crystal, case, method, remark, initial-state O 1s core-level binding energy shift relative to the O average in the defect-free film [eV], initial-state O 1s core-level binding energy shift relative to the same atom in the defect-free structure [eV]
glassy InGaZnO4, "O atom (bonded to 1 In and 2 Ga; 2.78 Å from the defect) at an O vacancy holding two H (charge 0; as two H on metals; the missing O was bonded to 3 In and 1 Zn; nearest metals Zn at 1.9 Å, In at 2.2 Å, In at 2.2 Å, In at 2.3 Å and Zn at 3.0 Å)", r²SCAN, not checked against measurements; a learned potential made the glass; with the core hole its sign may differ, -0.01, 0.26